Simulation summary

DD-PBE0 on HSE06 geometries gives interstitial Rh in Si (silicon) (charge 0, spin 1/2, about C2v symmetry, nucleus: Si with 4 Si at 2.35 to 2.36 Å, 4.44 Å from the atom with the most spin, mean of 4 alike) (remark: sensitive to the k-mesh; the isotropic part lacks core polarization) a ²⁹Si isotropic hyperfine coupling constant of -11.4 MHz and an axial component b of the ²⁹Si hyperfine tensor (A∥ = a + 2b) of -1.94 MHz.